First-principles data

DFT (PBE) run on (010)-oriented Hg₂SSe surface (space group Cm, No. 8), 4.3 Å film finished: theoretical Eg^dir = 1.516 eV
GLLB-SC run on SnSiO4 (space group P21/c) finished: theoretical Eg^dir = 4.386 eV